DFT results

La4Pd12As in Im-3m, cubic by DFT (r2SCAN) -> partial DOS of La 5d states at E_F per eV and La atom 0.21, partial DOS of La 4f states at E_F per eV and La atom 0.026, partial DOS of Pd 4d states at E_F per eV and Pd atom 0.098, partial DOS of As 4s states at E_F per eV and As atom 0.008, partial DOS of As 4p states at E_F per eV and As atom 0.39
EuAg in Pnma by DFT (r2SCAN) -> partial DOS of Eu 5d states at E_F per eV and Eu atom 0.78, partial DOS of Eu 4f states at E_F per eV and Eu atom 0.26, partial DOS of Ag 4d states at E_F per eV and Ag atom 0.032